Calculated properties

[MS2] ScHOSe (P21/m): hole eff. mass (directional harmonic avg.) = 0.657 m_0
[DFT (PBEsol)] 2H-silicon, [0001], [11̄00] shear strain component = +1.5% (remark: doubtful: the gap is so narrow that the bands may be inverted): hole eff. mass (directional harmonic avg.) = 0.261 m_0 [measured: unstrained Si (Fd-3m): hole mass = 0.49 m_e (300 K)]
[TASK] pyrite platinum pernitride: hole eff. mass (directional harmonic avg.) = 0.252 m_0
[SCAN] GeTiO₃ (No. 99), external pressure of 12 GPa: hole eff. mass (directional harmonic avg.) = 0.551 m_0
[DFT (PBEsol)] Pb₇CdTe₈ (No. 160) (remark: doubtful: the gap is so narrow that the bands may be inverted): hole eff. mass (directional harmonic avg.) = 0.534 m_0
[PBEsol+U] KScSe2 (P3m1) (remark: doubtful): hole eff. mass (directional harmonic avg.) = 0.429 m_0
[DFT (PBEsol)] cubic potassium manganese chloride, (111) in-plane biaxial strain of -1% (remark: doubtful): hole eff. mass (directional harmonic avg.) = 0.975 m_0
[DFT (PBEsol)] Be₂SnCdTe₄ (No. 5) (remark: doubtful: the gap is so narrow that the bands may be inverted): hole eff. mass (directional harmonic avg.) = 0.343 m_0
[rVV10] C₄H₆O₂ (No. 14), external pressure of 1.5 GPa: hole eff. mass (directional harmonic avg.) = 3.579 m_0
[DFT (r2SCAN)] wolframite-type InVO4 (P2/c), -1% biaxial strain in the (100) plane: hole eff. mass (directional harmonic avg.) = 1.240 m_0, energy difference ΔE with respect to the unstrained lattice = 2.006 meV atom⁻¹, average in-plane stress (σ_xx + σ_yy)/2 (tensile > 0) = -2.651 GPa
[PBEsol+D3(BJ)] AlCsSe₂ (No. 15): hole eff. mass (directional harmonic avg.) = 1.513 m_0
[DFT (PBEsol)] ilmenite cadmium metastannate, +2.4% strain applied along the [11̄00] axis (remark: doubtful): hole eff. mass (directional harmonic avg.) = 3.008 m_0